Relaxed structures from a DFT study of the aqueous cleavage of the Si-N bond of Si(OH)3-N(SiH3)2 (a cluster model of silicon nitride) by HF with H3O⁺; 3 further explicit waters, its parts already together

They can include metastable forms and fragments. Learned potentials proposed many of the starting structures.

The reactants' complex (1 F, 19 H, 1 N, 7 O and 3 Si atoms, charge +1, singlet), relaxed in B3LYP-D4 in a continuum of water:
31
pbc="F F F"
O -0.469 1.327 -0.555
Si -0.046 0.259 -1.733
O 1.493 0.736 -2.072
O -1.027 0.346 -3.037
N -0.167 -1.366 -1.216
Si -1.329 -2.47 -1.927
Si 0.848 -1.959 0.085
F 0.88 1.142 3.268
O -1.025 -0.263 3.104
O -2.504 0.483 0.964
O 1.204 2.448 1.083
O 3.264 1.758 -0.207
H -1.267 1.078 -0.012
H 1.946 0.324 -2.824
H -1.2 1.196 -3.467
H -1.077 -2.688 -3.37
H -1.166 -3.761 -1.211
H -2.718 -1.986 -1.743
H 1.589 -0.809 0.65
H 0.019 -2.589 1.14
H 1.814 -2.968 -0.415
H 1.112 1.952 1.953
H 0.016 0.521 3.202
H -1.606 0.003 2.341
H -1.576 -0.202 3.901
H -3.195 1.134 1.168
H -2.967 -0.259 0.54
H 2.115 2.189 0.649
H 0.51 2.054 0.452
H 2.757 1.321 -0.931
H 3.772 1.049 0.219

An intermediate (1 F, 19 H, 1 N, 7 O and 3 Si atoms, charge +1, singlet), relaxed in B3LYP-D4 in a continuum of water:
31
pbc="F F F"
O -2.339 -0.812 0.39
Si -0.746 -1.042 0.798
O 0.02 0.09 1.79
O -0.397 0.137 -0.653
N 0.224 -2.254 0.016
Si 0.256 -2.443 -1.717
Si 1.064 -3.423 1.003
F -1.106 -2.023 2.147
O -2.044 2.17 -1.09
O 2.051 1.221 -1.023
O -0.688 3.864 0.609
O 1.188 2.284 1.235
H -2.964 -1.279 0.963
H 0.064 -0.158 2.726
H -1.042 0.883 -0.829
H 0.619 -3.854 -2.005
H 1.26 -1.577 -2.385
H -1.074 -2.177 -2.314
H 0.217 -4.572 1.412
H 1.619 -2.78 2.218
H 2.196 -3.962 0.207
H 0.704 1.418 1.51
H -2.956 1.975 -0.817
H -2.106 2.427 -2.024
H 0.522 0.484 -0.804
H 2.824 0.634 -0.991
H 2.151 1.745 -1.834
H -0.396 4.666 0.148
H -1.226 3.357 -0.047
H 0.448 2.97 0.978
H 1.656 2.03 0.387
